First-principles data

| formula | space group | case | functional | remark | ΔE_sub [eV] |
|---|---|---|---|---|---|
| Ba2AuCu3As4 | C222 | Sn substituting for As (site 1 of 3), 1 in 12 | MACE-MPA-0 (machine-learned potential) | - | 0.39 |
| Cd3ZnS4 | No. 115 | In_Cd (site 2 of 2), 1 in 12 | HSE06 hybrid DFT | doubtful: it includes the strain energy of another functional's geometry | 1.21 |
| KTlTe2 | No. 140 | I_Te, 1 in 16 | GGA-PBEsol | doubtful | -0.99 |
| 2H-chromium disulfide | - | Bi_Cr, 1 in 8 | rVV10 | - | 5.79 |